DFT results

NbRh (P21/m) / r²SCAN / electron-phonon coupling strength λ 0.655 / electron mean free path at 300 K 5.034 nm
AgCu2Al2 (Cm) / r²SCAN / electron-phonon coupling strength λ 0.307 / electron mean free path at 300 K 20.49 nm
VWCN (P3m1), -0.8% uniaxial strain along [11-20] / r²SCAN (remark: doubtful) / electron-phonon coupling strength λ 0.106 / electron mean free path at 300 K 18.64 nm
Ti5Sn (Cmmm) / r²SCAN / electron-phonon coupling strength λ 0.357 / electron mean free path at 300 K 2.698 nm
CuAl7 (Pmmm), on the lattice of AgAl7 / PBEsol / electron-phonon coupling strength λ 0.562 / electron mean free path at 300 K 11.79 nm
ZrV2C2 (Immm), on the lattice of ZrTa2C2 / PBEsol / electron-phonon coupling strength λ 0.247 / electron mean free path at 300 K 7.180 nm
YAuAgMg (F-43m) / r²SCAN (remark: doubtful: two programs disagree under PBEsol) / electron-phonon coupling strength λ 0.603
VMo3N4 (P-6m2), +2.4% shear strain between [0001] and [1-100] / PBEsol / electron-phonon coupling strength λ 0.665 / electron mean free path at 300 K 4.835 nm
HfTiMoPd (F-43m), on the lattice of HfTiMoCu / PBEsol / electron-phonon coupling strength λ 0.121 / electron mean free path at 300 K 16.72 nm
AgCuZn2 (Pmmn) / PBEsol / electron-phonon coupling strength λ 0.369 / electron mean free path at 300 K 14.62 nm
TaTiGe2Si2 (C2), on the lattice of ZrTiGe2Si2 / r²SCAN / electron-phonon coupling strength λ 0.458 / electron mean free path at 300 K 8.752 nm
ZrAuZn2 (Fm-3m), on the lattice of TiAuZn2 / r²SCAN / electron-phonon coupling strength λ 0.687 / electron mean free path at 300 K 4.819 nm
MgRh2Si (Fm-3m) / r²SCAN / electron-phonon coupling strength λ 0.144 / electron mean free path at 300 K 39.11 nm
Hf2TaNbC4 (P2/m), on the lattice of Ti2TaNbC4 / r²SCAN / electron-phonon coupling strength λ 0.484 / electron mean free path at 300 K 8.390 nm
Ga4N3As (P3m1), -1.5% biaxial strain in the (10-10) plane / r²SCAN / electron-phonon coupling strength λ 0.236 / electron mean free path at 300 K 24.30 nm
Ti2WPt (Fm-3m), on the lattice of Ti2WCu / r²SCAN / electron-phonon coupling strength λ 0.107 / electron mean free path at 300 K 22.97 nm